Calculated properties

alpha-Al2O3 (R-3c), interstitial Fe, in its lowest form at each charge by DD-r²SCAN (remark: not checked against measurements) => charge-state +1 relaxation volume, Fermi level pinned to the valence band edge 11.3 Å³, relaxation volume for q = +1, EF at the CBM 19.3 Å³
CsCl-type RuAl, sulfur at the ruthenium position by DFT-r2SCAN (remark: not checked against measurements) => defect relaxation volume 5.3 Å³, dE_f/dε for biaxial strain in the (001) plane, tension positive -79 meV/%, slope of defect formation energy vs. axial tensile strain, uniaxial stress in the [100] direction -27 meV/%
rock-salt MgO, titanium at the magnesium position adjacent to hydrogen at an interstitial site, energetically preferred configuration in each charge state by DFT-HSE06 (remark: not checked against measurements) => charge-state +1 relaxation volume, Fermi level pinned to the valence band edge 5.4 Å³, relaxation volume for q = +1, EF at the CBM 15.7 Å³, ∂E^f/∂ε_biax, (001) plane, tensile ε > 0, q = +1, EF = VBM -76 meV/%, minimum ∂E_form/∂ε over orientations, uniaxial tension along [110] with lateral relaxation, charge state +1, Fermi level at Ev -52 meV/%, max. dE_f/dε over orientations (uniaxial stress ∥ [110], tensile ε > 0, q = +1, EF = E_VBM) -20 meV/%
rhombohedral LaAlO3 (R-3c), phosphorus at an interstitial site, in the lowest-lying minimum on its diffusion path by DFT-HSE06 (remark: rough, as the host's stress is far from linear; depends on the cell's size; a rival form or path lies close; not checked against measurements) => charge-state -1 relaxation volume, Fermi level pinned to the valence band edge 30.3 Å³, relaxation volume for q = -1, EF at the CBM 31.8 Å³
ZrSiO4 (I41/amd), Y on Zr's site next to interstitial H, in its lowest form at each charge by DFT-r2SCAN (remark: the pair may not be bound; not checked against measurements) => charge-state -2 relaxation volume, Fermi level pinned to the valence band edge 11.6 Å³, relaxation volume for q = -2, EF at the CBM 2.8 Å³, ∂E^f/∂ε_biax, (001) plane, tensile ε > 0, q = -2, EF = VBM -130 meV/%, minimum ∂E_form/∂ε over orientations, uniaxial tension along [100] with lateral relaxation, charge state -2, Fermi level at Ev -88 meV/%, max. dE_f/dε over orientations (uniaxial stress ∥ [100], tensile ε > 0, q = -2, EF = E_VBM) -36 meV/%
cubic BAs (F-43m), interstitial Sb, in the lowest form on its migration path by DFT-PBEsol (remark: not checked against measurements) => charge-state +1 relaxation volume, Fermi level pinned to the valence band edge 38.5 Å³, relaxation volume for q = +1, EF at the CBM 37.4 Å³
ferroelectric orthorhombic HfO2, magnesium at the hafnium position adjacent to magnesium at the hafnium position, energetically preferred configuration in each charge state by DD-r²SCAN (remark: not checked against measurements) => charge-state -2 relaxation volume, Fermi level pinned to the valence band edge 4.4 Å³, relaxation volume for q = -2, EF at the CBM 0.8 Å³, ∂E^f/∂ε_biax, (001) plane, tensile ε > 0, q = -2, EF = VBM 15 meV/%, formation energy change per unit tensile strain under [100] uniaxial stress, q = -2, EF at the valence band maximum 80 meV/%
zinc-blende GaP, technetium at the gallium position, energetically preferred configuration in each charge state by DFT-HSE06 (remark: not checked against measurements) => charge-state -1 relaxation volume, Fermi level pinned to the valence band edge -2.6 Å³, relaxation volume for q = -1, EF at the CBM 0.6 Å³, ∂E^f/∂ε_biax, (001) plane, tensile ε > 0, q = -1, EF = VBM 16 meV/%, minimum ∂E_form/∂ε over orientations, uniaxial tension along [110] with lateral relaxation, charge state -1, Fermi level at Ev -8 meV/%, max. dE_f/dε over orientations (uniaxial stress ∥ [110], tensile ε > 0, q = -1, EF = E_VBM) 24 meV/%
Si2N2O (Cmc21), aluminum at the silicon position adjacent to boron at the silicon position, energetically preferred configuration in each charge state by DFT-HSE06 (remark: not checked against measurements) => charge-state -1 relaxation volume, Fermi level pinned to the valence band edge -0.4 Å³, relaxation volume for q = -1, EF at the CBM -9.7 Å³
HfZrO4 (Pc), lanthanum at the hafnium position adjacent to an oxygen vacancy, alloy with ordered site occupancies, energetically preferred defect structure taken separately for each charge by DFT-HSE06 (remark: not checked against measurements) => relaxation volume of the defect with charge 0 9.1 Å³
wurtzite AlN, germanium at the aluminum position adjacent to zinc at the aluminum position, energetically preferred configuration in each charge state by DFT-r2SCAN (remark: not checked against measurements) => relaxation volume of the defect with charge 0 4.1 Å³, strain derivative of the formation energy in charge state 0 under tensile biaxial strain in the (001) plane -62 meV/%, lowest slope of formation energy vs. tensile strain among defect orientations, uniaxial stress along [100], charge 0 -26 meV/%, maximum ∂E_form/∂ε over orientations, uniaxial tension along [100] with lateral relaxation, charge state 0 -19 meV/%
monoclinic ZrO2 (P21/c), cobalt at an interstitial site, in the lowest-lying minimum on its diffusion path by DFT-r2SCAN (remark: a rival form or path lies close; not checked against measurements) => charge-state +2 relaxation volume, Fermi level pinned to the valence band edge 5.5 Å³, relaxation volume for q = +2, EF at the CBM 5.7 Å³